DFT results

indium zinc oxide (amorphous, 1 In per 5 Zn), Zn atom (bonded to 4 O at 1.92 to 2.07 Å) (the lower in coupling of 2 such), defect-free, melt-quenched sample 6 by LAK on r2SCAN geometries (remark: such values missed their lab check; a learned potential made the glass) => C_Q (e²qQ/h) of ⁶⁷Zn 16.7 MHz